PBEsol predicts that trigonal Ge₅C(11-20) (P3m1, No. 156) (film 5.7 angstroms in thickness) has a surface energy γ of 0.55 J m⁻². rVV10 predicts that orthorhombic WMo (Cmmm, No. 65) (remark: doubtful: it includes the strain energy of another functional's geometry) has a formation energy from the elements of 0.01 eV/atom. PBEsol gives a neutral gallium antisite on the tellurium site in a sheet of gallium monotelluride (GaTe) (36-atom simulation cell) (remark: doubtful) an electron work function of 4.75 eV. PET-MAD-S 1.6 (machine-learned potential) predicts that tetragonal TaTiC₂ (P4/mmm, No. 123) has a V/N of 10.7 A^3/atom. LDA predicts that monoclinic MgZnCl₄ (C2/m, No. 12) (remark: doubtful: it includes the strain energy of another functional's geometry) has a formation energy from the elements of -1.74 eV/atom. LDA predicts that a (001)-oriented surface of monoclinic palladium diantimonide (PdSb₂) (C2/c, No. 15) (film 12.0 angstroms in thickness) (remark: doubtful: it includes the strain energy of another functional's geometry) has a surface energy γ of 0.89 J m⁻². r2SCAN gives LiNbO3-type lithium metatantalate(11-20) (film 5.1 angstroms in thickness) a surface energy γ of 1.19 J m⁻². LDA (VWN) predicts that cubic La₃Ga(111) (Pm-3m, No. 221) (film 5.7 angstroms in thickness) has a density of electronic states g(E) within roughly 0.2 eV on either side of the Fermi level of 1.326 states/eV per atom. PBEsol predicts that KMo2AgC2 (P-6m2) has a bulk modulus of 112 GPa. PBE gives iridium-site iron in cubic iridium disulphide (IrS₂) (Pa-3, No. 205) (1 out of 8) (remark: doubtful) a density of electronic states g(E) within roughly 0.4 eV on either side of the Fermi level of 0.678 states/eV per atom. PBEsol predicts that monoclinic Cs₂H₂SeSO₈ (Pc, No. 7) has a formation energy from the elements of -1.44 eV/atom. PBE gives rutile manganese(IV) oxide(001) (film 5.8 angstroms in thickness) (remark: not the ground state) a density of electronic states g(E) within roughly 0.2 eV on either side of the Fermi level of 0.345 states/eV per atom, a spin polarization ratio near the Fermi energy of 96.26 % and a maximum local spin moment of 2.452 μB.